Calculated properties

When an O atom (bonded to 1 Ga and 2 Zn; to 2 Ga and 2 Zn without the defect; 2.51 Å from the defect) at an O vacancy holding one H (charge -1; as H on metal; the missing O was bonded to 2 Ga and 2 Zn; nearest metals Ga at 1.1 Å, Ga at 1.7 Å, Zn at 2.5 Å, Ga at 3.2 Å and Zn at 3.4 Å) in amorphous gallium zinc oxide with an atomic Ga:Zn ratio of 2:1 is calculated with LAK on r²SCAN geometries (remark: such values missed their lab check; a learned potential made the glass; metals trap two of the electrons, and in HSE06 such forms are almost never as stable as charge +1; includes a lasting rearrangement of the glass), the ¹⁷O quadrupole coupling constant (C_Q) is 4.26 MHz.
When Co in an interstitial position (Coᵢ) in baddeleyite-type HfO₂ (charge +1, spin 1, about Ci symmetry, nucleus: O with 4 Hf at 2.17 to 2.27 Å, 2.61 Å from the atom with the most spin, mean of 2 alike) is calculated with DFT-HSE06, the spin-up minus spin-down p occupation in the atom's PAW sphere is 0.013 electrons.
We ran transition-state theory on optB88-vdW//r²SCAN+rVV10 on the reaction [CHO2]* + HfCl4 → Cl* + [CHO2]HfCl3* at a full inhibitor layer of HCOOH (bound by HCOOH → CHO2* + ½ H2; 7.6 per nm²), less one molecule per cell, on bare ruthenium(0001) (cell footprint 1.57 nm², gas pressure set to 10 Pa) (remark: not checked against measurements; with estimated vibrations) and found that its Arrhenius parameter Ea for the rate constant from the adsorbed state at 250 °C is 0.33 eV, its log10(k/s⁻¹) from the adsorbed state at 250 °C is 9.9, its log10 kr (reverse reaction, kr in s⁻¹) at 250 °C is 12.7 and its base-10 logarithm of the per-site forward rate in s⁻¹ at 250 °C, assuming no reverse reaction is 4.1.
We ran HSE06 + Boltzmann transport with a constant mean free path on C15 ScIr₂ (Fd-3m) (structure optimized with r2SCAN) (remark: not checked against measurements; the lattice has imaginary phonons at 295 K in one or more functionals) and found that its [ρ(B) − ρ(0)]/ρ(0) (orbital, B ⊥ J, mean of three axes, Bλ = 100 T nm) is 4.2 %, its [ρ(B) − ρ(0)]/ρ(0) (orbital, B ⊥ J, mean of three axes, Bλ = 1000 T nm) is 88 %, its longitudinal Lorentz-force magnetoresistance Δρ/ρ0 (three-axis mean, B × mean free path = 100 T nm) is 1.3 % and its longitudinal Lorentz-force magnetoresistance Δρ/ρ0 (three-axis mean, B × mean free path = 1000 T nm) is 20 %.
We ran DD-r²SCAN on a Li dopant on a Ga site (Li_Ga) in hexagonal GaN (total spin moment of 2 μB in the 0 charge state and 1 μB in the -1 charge state) (remark: from an extrapolated curve; such barriers missed their lab check, and real ones can be far lower) and found that its classical barrier for electron capture at charge state 0 (configuration-coordinate diagram) is 1.55 eV, its non-radiative electron-capture barrier by Marcus theory, starting from charge state 0 is 1.78 eV, its classical barrier to hole trapping by the defect in charge state -1, from configuration-coordinate curves is 0.06 eV and its Marcus barrier for hole capture in charge state -1 is 0.02 eV.
When an adsorbed Cu monomer on fully Cl-capped Si(111) (one Cl per topmost Si) is calculated with transition-state theory on PBEsol with r²SCAN+rVV10's prefactor (remark: the same calculation in r2SCAN+rVV10 missed its lab check on barriers; only a scale, as the barrier is under 3 kT), the Γ_hop per path in the easiest direction at 100 °C is 9.3e+10 s⁻¹, the Γ_hop per path in the easiest direction at 250 °C is 2.2e+11 s⁻¹ and the Γ_hop per path in the easiest direction at 400 °C is 3.5e+11 s⁻¹.
When SiFN(CH₃)₂ on tetragonal MoSi₂(112) with Si termination is calculated with rev-vdW-DF2 (remark: the surface itself rearranges), the nearest surface Si distance from adsorbate N is 1.92 Å, the shortest bond from adsorbate Si to surface Si is 2.39 Å, the nearest surface Mo distance from adsorbate Si is 2.55 Å, the maximum C–N bond distance in the adsorbate is 1.49 Å, the intramolecular N–Si bond length of the adsorbed species is 1.93 Å and the intramolecular Si–F bond length of the adsorbed species is 1.64 Å.
We ran rev-vdW-DF2 on NH₃ adsorbed on Al-terminated theta-CuAl₂(001) (remark: this method missed its lab check) and found that its adsorption energy E_ads (negative = bound) is -0.91 eV.
When solid Rh(C8H8)(C5H5) (C8H8 has SMILES C1=CC=CC=CC=C1) (molecular solid, space group: P21/c, formula units per primitive cell: 4, packing: hypothetical, from the Co analog) is calculated with r²SCAN-D4//rev-vdW-DF2 (remark: the same calculation in rev-vdW-DF2 missed its lab check on differences between like compounds), the vibrationless sublimation energy Δ_subE at 0 K is 94.3 kJ/mol, the molar enthalpy of sublimation at T = 298 K, taken as the electronic sublimation energy minus 2RT is 89.4 kJ/mol and the D4 vdW part of the vibrationless sublimation energy is 60.9 kJ/mol.
When gaseous Si(CF3) (name: (trifluoromethyl)silicon) is calculated with PBE0-D3(BJ)//ωB97X-D3(BJ) (remark: this method's mean absolute error is over its lab check's limit), the adiabatic electron affinity is 1.94 eV.
We ran ωB97M-V/SMD//B3LYP-D4 on the rupture of the silicon-silicon dimer bond of SiH-Si by the aqueous OH⁻ anion in a model silicon cluster (a nine-atom cage taken from Si(100) and passivated with hydrogen) (3 added explicit waters, c(etchant) = 1 mol/L, along the associative path) (remark: this method missed its lab check) and found that its G(reactant complex) − G(separated reactants) at 25 °C is 30.8 kJ/mol, its Gibbs free energy of the first transition state (Si-O bond formation) relative to the separated reactants at 25 °C is 48.5 kJ/mol, its relative Gibbs energy of intermediate 1 (adduct, 25 °C, separated reactants = 0) is 29.2 kJ/mol, its Gibbs free energy of TS2 (Si–Si bond cleavage) relative to the separated reactants at 25 °C is 46.0 kJ/mol, its Gibbs free energy of the second intermediate (bond cleaved, new group on the central atom) relative to the separated reactants at 25 °C is 4.6 kJ/mol and its G_rel of the 3rd TS (H transfer, T = 25 °C, zero at separated reactants) is 18.9 kJ/mol.
When a Ga dopant on a Si site complexed with a C vacancy (Ga_Si–V_C) in 4H-SiC (P6₃mc) (Si_h–C_k site pair, total magnetization 0 μ_B (q = +1) and 1 μ_B (q = 0)) is calculated with DD-r²SCAN (remark: such values missed their lab check), the full width at half maximum of the emission band at 0 K for electron capture at charge +1 is 0.37 eV and the emission FWHM at 0 K for hole capture in charge state 0 is 0.40 eV.
When gaseous LaMe3 (name: trimethyllanthanum) is calculated with ωB97M-V without VV10//ωB97X-D3(BJ) (remark: not checked against measurements), the mean static electronic polarisability is 14.6 Å³.
We ran DFT-r2SCAN on an H atom (neighbours Zn at 1.60 Å (which has 3 O), Zn at 1.73 Å (4 O); nearest O at 2.71 and 2.76 Å) at an O vacancy holding two H (charge +2; as one H on metal and a hydroxyl; the missing O was bonded to 2 In and 2 Zn; nearest metals Zn at 1.8 Å, Zn at 2.3 Å, In at 2.5 Å, In at 2.6 Å and Zn at 2.8 Å) in amorphous In-Zn oxide (In:Zn = 1:3) (remark: such values missed their lab check, which had only other elements; a learned potential made the glass; the sign means little, as η is near 1) and found that its ²H quadrupole coupling constant C_Q is 0.049 MHz and its EFG asymmetry parameter η is 0.89.
When gaseous SiCl2(CH2CH2CH3)(NHSiH2NHSiH2Cl) is calculated with ωB97X-D3(BJ), the dipole moment is 1.77 D.
When the gas-phase reaction CHCCHCCHCHO → CHCCHCCH + HCO is calculated with a collision-limit estimate on ωB97M-V//PBE0-D3(BJ) with Lindemann falloff (remark: not checked against measurements), the upper bound on the rate constant as log10(k/s⁻¹), 300 °C, 100 Pa N₂ is -7.8.
We ran r²SCAN+rVV10 on one Ti atom on free-standing pristine monolayer h-BN, at 2% biaxial tension (at the relaxed adatom position) (remark: this method missed its lab check) and found that its out-of-plane distance from the center plane of the sheet is 2.00 Å.
When a C dopant on a Si site (C_Si) in alpha-quartz SiO₂ (P3₂21) is calculated with DFT-HSE06 (remark: the host's gap may be too narrow), the (0/-2) defect level above the top of the valence band is 7.33 eV and the (0/-2) defect level below the bottom of the conduction band is 0.50 eV.
We ran harmonic transition-state theory on RPBE//rev-vdW-DF2 on the reaction SiH2Br* → SiH2* + Br* on Si-terminated ZrSi2(021) (axes c < a < b) and found that its 200 °C forward rate constant, log10(k/s⁻¹) is 6.4, its 300 °C forward rate constant, log10(k/s⁻¹) is 7.5, its 400 °C forward rate constant, log10(k/s⁻¹) is 8.3 and its log10 of the reverse rate coefficient in s⁻¹ per surface site at 300 °C, for unit coverages of the reacting species is 3.2.
We ran rev-vdW-DF2 on adsorbed SiF on W(110) and found that its net Bader charge of the adsorbate is -0.32 e, its ΔΦ_ads at an area of 1.14 nm² per adsorbate is 0.29 eV and its harmonic ν_max of the adsorbate is 854 cm^-1.
When the first saddle point along the reaction coordinate for Si–O cleavage by HF₂⁻ in water (SiO₂ modeled as a Si(OH)₃-OSiH₃ cluster) (2 further explicit waters, etchant at 1 mol/L, associative path; at this point: Si-F forms) is calculated with ωB97M-V/SMD//B3LYP-D4, the Wiberg bond order between the central Si and the leaving O is 0.64, the IAO net charge q(Si) of the central atom is 1.91 e, the leaving-oxygen IAO charge is -1.03 e and the WBI(Si–F, forming) is 0.24.
We ran DFT-HSE06 on a Na dopant on a Mg site (Na_Mg) in MgAl₂O₄ spinel (remark: a lower state may be missing; the host's gap may be too narrow; not checked against measurements) and found that its (0/-1) defect level above the top of the valence band is 1.01 eV and its (0/-1) defect level below the bottom of the conduction band is 6.17 eV.
When a Ga atom (bonded to 4 O; 3.67 Å from the defect) (the lower in shift of 2 such) at an O vacancy holding one H (charge -1; as H on metal; the missing O was bonded to 2 Ga and 2 Zn; nearest metals Ga at 1.8 Å, Zn at 2.6 Å, Zn at 2.8 Å, Zn at 3.3 Å and Zn at 3.4 Å) in amorphous Ga-Zn oxide (Ga:Zn = 1:2) is calculated with DFT-r2SCAN (remark: not checked against measurements; a learned potential made the glass; metals trap two of the electrons, and in HSE06 such forms are almost never as stable as charge +1; includes a lasting rearrangement of the glass; without the cell's charged background, about 0.2 eV higher per unit of positive charge; with the core hole its sign may differ), the initial-state Ga 1s core-level binding energy shift relative to the Ga average in the defect-free film is -0.10 eV and the initial-state contribution to the Ga 1s binding energy shift, referenced to the same atom with no defect present is -0.16 eV.
When Ga(O₂CH)₂ → Ga(O₂CH) + O₂CH (gas phase) is calculated with PBE0-D3(BJ)//ωB97X-D3(BJ) (remark: not checked against measurements), the dissociation energy at 0 K is 2.27 eV.